Computed values

Crystal, Space group, Case, Functional, Remark, Result, experiment
AgAuNiBi, P3m1, -, PET-OMat-S (machine-learned potential), -, enthalpy of formation 0.3 eV per atom, -
Al4P3Sb, P-4m2, -, PBEsol, -, calculated minimum direct energy gap 0.774 eV, -
ZnMnCaF₆, P312, -, HSE06, -, maximum local spin moment 4.647 μB, -
In₂B₂PSb₃, P-4m2, -, PBEsol, -, average volume per atom 23 Å³/atom, -
Sn₄SeS₅Te₂, P1, same cell size and shape as Pt₄SeS₅Te₂, v2-sregTM, -, DOS near EF (about ±0.4 eV) 0.181 states/eV per atom, -
NiPtTi₂Ge₂, R3m, -, LDA, -, enthalpy of formation -0.8 eV per atom, -
Fe₆Mn, C2/m, "uniaxial [010] strain of +3%, laterally clamped", PBEsol, not the ground state; doubtful, avg. NN distance rNN 2.396 Å; shortest Fe–neighbor distance in the first coordination shell 2.385 Å; maximum first-shell bond length around iron 2.484 Å, -
Ta₄Sb₂AsP, P-3m1, -, r2SCAN, -, DOS near EF (about ±0.2 eV) 0.507 states/eV per atom; G_Hill 36.90 GPa; VRH-averaged elastic modulus E 102.1 GPa; elastic stiffness coefficient c11 159.3 GPa; elastic stiffness coefficient c12 135.3 GPa; elastic stiffness coefficient c13 136.2 GPa, -
Ge₃AsO₄F₃, P1, -, HSE06, doubtful: it includes the strain energy of another functional's geometry, enthalpy of formation -1.6 eV per atom, -
In₃Se₂S, Immm, -, MACE-MPA-0 (machine-learned potential), without LO-TO splitting, top zone-centre optical mode 133 cm-1, -
niccolite (NiAs), -, +0.75% equibiaxial strain in (0001), r2SCAN+SOC, -, DOS near EF (about ±0.2 eV) 0.517 states/eV per atom; mean magnitude of the group velocity on the Fermi surface 5.817 10⁵ m/s, -
Fe₃PdPt₂, P3m1, -, LDA, -, DOS near EF (about ±0.2 eV) 1.174 states/eV per atom; spin polarisation of the electronic states near the Fermi level -61.19 %; maximum local spin moment 2.863 μB, -
Ni2Te3, R-3m, at 4.5 GPa, r2SCAN+rVV10, -, unit-cell parameter a 3.793 Å; lattice parameter c 48.35 Å; density 8.274 g/cm^3; avg. NN distance rNN 2.507 Å; average of the 3 shortest interatomic distances from the Te site 2.520 Å, "NiTe1.5 (alloy) at ambient pressure: density = 7.87 g/cm³ (powder, X-ray density)"
Si₃CSe₈, C2, -, r2SCAN+D3(BJ), -, average volume per atom 28 Å³/atom, -
Bi₂MgO₄, C2/m, P = 6 GPa, optB88-vdW, -, calculated minimum direct energy gap 2.305 eV, -
Mo₂ZrHfO₁₀, P-1, -, r2SCAN, -, unit-cell parameter a 5.772 Å; unit-cell parameter b 5.816 Å; lattice parameter c 7.793 Å; density 4.511 g/cm^3; avg. NN distance rNN 1.827 Å, -
Ta4Pt5Pd, P4/mmm, -, HSE06, -, average volume per atom 16 Å³/atom, -
chalcopyrite CdGeP₂, I-42d, -, HSE06, -, calculated Eg 1.7 eV, band gap = 1.8 eV
Ir₂SrP₂, I4/mmm, -1.5% [110] uniaxial strain, rSCAN, -, calculated Eg 0.0 eV, -
Al₂In₃As₄Sb, R3m, same cell size and shape as In₃Al₂P₄Sb, HSE06, -, calculated Eg 1.2 eV, -
ordered In₀.₅Ga₀.₅F₃, R-3, -, HSE06, doubtful, hole eff. mass (directional harmonic avg.) 3.984 m_0, -
GaFe₃N, Cmcm, -, HSE06, -, net magnetic moment μ 1.9 μB/atom, -
In4GeO4, Cmc21, -, PBEsol, -, hole eff. mass (directional harmonic avg.) 2.402 m_0, -
Ti₁₀ON, P-1, -1% [001] uniaxial strain, HSE06, -, DOS near EF (about ±0.4 eV) 0.452 states/eV per atom; E_strained − E_unstrained 1.041 meV atom⁻¹; σ_uniaxial (tensile > 0) -2.374 GPa, -
CaO6Br2, C2/c, -, AM05, -, hole eff. mass (directional harmonic avg.) 1.892 m_0, -
BaCdIrZn6, P3m1, -, r2SCAN, -, DOS near EF (about ±0.2 eV) 0.412 states/eV per atom, -
CsSbTe2, R3m, +1.2% shear strain between [0001] and [11-20], rVV10, -, calculated minimum direct energy gap 1.132 eV, -
WAlCu, I4mm, -, PET-OMat-S (machine-learned potential), -, enthalpy of formation 0.1 eV per atom, -
CoAg4Cu5, P3m1, -, PBEsol, -, unit-cell parameter a 2.694 Å; lattice parameter c 21.67 Å; density 9.856 g/cm^3; avg. NN distance rNN 2.598 Å, -
C₄Cl₃CoO₄Ge, R3, P = 2 GPa, TASK, doubtful, hole eff. mass (directional harmonic avg.) 8.811 m_0, -
C9H5N, P-1, at 1.5 GPa, r2SCAN+D3(BJ), -, min. optical phonon freq. at Γ (imag. as negative) 37.73 cm-1, -
CaTeO₄, I4₁/a, -, PBEsol+D3(BJ), -, electron band mass 0.42 m_0, -